{"formula": "CrSi", "sg": "F-43m", "xc": "SCAN", "remark": "doubtful: it includes the strain energy of another functional's geometry", "relative energy vs. the P213 polymorph [meV atom⁻¹]": 1238}
{"formula": "NiSi", "sg": "P6₃/mmc", "case": "started as NiAs type", "xc": "PET-OMat-S (machine-learned potential)", "relative energy vs. the P213 polymorph [meV atom⁻¹]": 22.30}
{"formula": "B2 PtAl", "xc": "PET-OMat-S (machine-learned potential)", "relative energy vs. the P213 polymorph [meV atom⁻¹]": 112.0}
{"formula": "β-quartz SiO₂", "xc": "BKS (force field)", "relative energy vs. the P213 polymorph [meV atom⁻¹]": -53.60}
{"formula": "FeSi", "sg": "C2/m", "xc": "PET-OMat-S (machine-learned potential)", "relative energy vs. the P213 polymorph [meV atom⁻¹]": 183.8}
{"formula": "CsCl-type CoSi", "sg": "Pm-3m", "xc": "DFT (r2SCAN)", "remark": "doubtful: it includes the strain energy of another functional's geometry", "relative energy vs. the P213 polymorph [meV atom⁻¹]": 151.4}
{"formula": "RuAl", "sg": "R-3m", "xc": "DFT-PBE", "remark": "doubtful: it includes the strain energy of another functional's geometry", "relative energy vs. the P213 polymorph [meV atom⁻¹]": 116.9}
{"formula": "HfSn", "sg": "Pm-3m", "xc": "DFT (r2SCAN)", "remark": "doubtful: it includes the strain energy of another functional's geometry", "relative energy vs. the P213 polymorph [meV atom⁻¹]": 252.4}
{"formula": "MnSi", "sg": "P63/mmc", "case": "started as NiAs type", "xc": "optB88-vdW", "remark": "doubtful: it includes the strain energy of another functional's geometry", "relative energy vs. the P213 polymorph [meV atom⁻¹]": 138.9}
{"formula": "B2 RuSi", "xc": "DFT-PBE", "remark": "doubtful: it includes the strain energy of another functional's geometry", "relative energy vs. the P213 polymorph [meV atom⁻¹]": 5.10}
{"formula": "AuBe", "sg": "Pm-3m", "xc": "DFT-PBE", "remark": "doubtful: it includes the strain energy of another functional's geometry", "relative energy vs. the P213 polymorph [meV atom⁻¹]": 27.33}
{"formula": "MgPt", "sg": "R-3m", "xc": "WC", "remark": "doubtful: it includes the strain energy of another functional's geometry", "relative energy vs. the P213 polymorph [meV atom⁻¹]": 131.2}
{"formula": "RuGe", "sg": "P63/mmc", "xc": "DFT-PBEsol", "relative energy vs. the P213 polymorph [meV atom⁻¹]": 598.6}